* amorphous HfO2 between TiN(001) electrodes, Ti atom (bonded to 1 O at 1.89 Å and 5 N at 2.05 to 2.16 Å; bonded to the added O; in the electrode's outer plane) at interstitial O (1.7 Å into the amorphous HfO2 from the electrode's outer plane) in a stack: PBEsol ΔSCF on r2SCAN geometries (remark: atoms' shifts narrowly missed their lab check; one small model of the interface; the stack has a lower, rebuilt form; includes a wider rearrangement of the stack; atoms move off their sites) ΔBE (Ti 2p, same atom, with defect minus without) 0.10 eV, initial-state term of ΔEB(Ti 2p) relative to the same atom in the defect-free model -0.04 eV, final-state term of ΔEB(Ti 2p) relative to the same atom in the defect-free model 0.14 eV